HISS predicts that interstitial B near the interface of Si4O5N2 on Si(001) (0.5 Å into the amorphous Si4O5N2 from interface 2, bonded to 1 O + 2 Si at charge +1, bonded to 1 N + 1 O + 1 Si at charge -1) (remark: one site in one model; one charge is only metastable; its depth differs with its charge; the same calculation in HSE06 missed its lab check) has a thermodynamic transition level ε(+1/0) relative to the Si valence band maximum of 1.44 eV.

r2SCAN predicts that H_i in the interfacial region of SiO₂ on Si(001) (0.6 Å from interface 1 in a-SiO₂, bonded to 2 Si for q = +1 and to 1 Si for q = -1) (remark: one site in one model; a metastable level in HSE06; its rebonding leaves an atom further out short of a bond; the same calculation in HSE06 missed its lab check) has a thermodynamic transition level ε(0/-1) relative to the Si valence band maximum of 0.61 eV.

HISS predicts that the S-decorated Si dangling-bond defect (two Si-Si back bonds, one Si-O back bond) close to the Si(001)-HfO₂ interface (0.5 Å deep in Si, interface 1, top HfO₂/Si(001) interface) (remark: one site in one model; a metastable level in HSE06; a lower structure may be missing; the passivant also bonds to other atoms; the defect moves or rebonds away from this site; the same calculation in HSE06 missed its lab check) has a thermodynamic transition level ε(+1/0) relative to the Si valence band maximum of 0.59 eV.

r2SCAN predicts that an O vacancy with added S near the interface of HfO2/SiO2 on Si(001) (0.1 Å into the amorphous SiO2 from interface 1, the upper (001) face of Si against SiO2) (remark: one site in one model; one charge is only metastable; the defect moves or rebonds away from this site; includes a wider rearrangement of the stack; the same calculation in HSE06 missed its lab check) has a thermodynamic transition level ε(+2/0) relative to the Si valence band maximum of -1.30 eV and a thermodynamic transition level ε(+1/0) relative to the Si valence band maximum of -2.63 eV.

HISS predicts that an N dangling bond backed by two Si in which Se replaces the N, near the interface of Si₂N₂O on Si(001) (distance from interface 1 into the amorphous Si₂N₂O: 0.4 Å) (remark: one site in one model; one charge is only metastable; a nearby site is lower; a lower state of another sort isn't counted; the same calculation in HSE06 missed its lab check) has a thermodynamic transition level ε(+2/+1) relative to the Si valence band maximum of -0.06 eV and a thermodynamic transition level ε(+2/0) relative to the Si valence band maximum of -0.09 eV.

HSE06 predicts that interstitial hydrogen near the interfaces of a ZrO₂/SiO₂ bilayer dielectric on Si(001) (1.4 Å into amorphous SiO₂ from interface 2, the first SiO₂/ZrO₂ interface, bonded to 1 O at charge +1 and to 3 Zr at charge -1) (remark: one site in one model; its depth differs with its charge; this method missed its lab check) has a thermodynamic transition level ε(+1/-1) relative to the Si valence band maximum of 0.93 eV, a depth of the (+1/-1) transition level below the Si conduction band edge of 0.19 eV, an E(+1/-1) − EV, with EV of amorphous SiO₂ of 4.51 eV, a (+1/-1) charge transition level below the CBM of amorphous SiO₂ of 2.96 eV, an E(+1/-1) − EV, with EV of amorphous ZrO₂ of 4.03 eV and a (+1/-1) charge transition level below the CBM of amorphous ZrO₂ of 1.04 eV.

HSE06 predicts that Al₂O₃/Si(001) interface with a nearby oxygen vacancy (interface 2 (bottom Si(001) face against a-Al₂O₃), d = 2.3 Å into the Al₂O₃, site bonded to 3 Al atoms) (remark: one site in one model; one charge is only metastable; the glass itself may hold the carrier; includes a wider rearrangement of the stack; this method missed its lab check) has a thermodynamic transition level ε(+1/0) relative to the Si valence band maximum of 1.25 eV, a depth of the (+1/0) transition level below the Si conduction band edge of -0.12 eV, an E(+1/0) − EV, with EV of amorphous Al₂O₃ of 4.49 eV and a (+1/0) charge transition level below the CBM of amorphous Al₂O₃ of 0.95 eV.

HISS gives interstitial hydrogen near the interfaces of a Hf₀.₅Zr₀.₅O₂/SiO₂ bilayer dielectric on Si(001) (0.6 Å into amorphous SiO₂ from interface 2, the first SiO₂/Hf₀.₅Zr₀.₅O₂ interface, bonded to 1 O at charge +1 and to 1 Hf at charge -1) (remark: one site in one model; one charge is only metastable; the H stays a proton, with its electrons on the stack's own atoms; its depth differs with its charge; the same calculation in HSE06 missed its lab check) a thermodynamic transition level ε(0/-1) relative to the Si valence band maximum of -0.21 eV.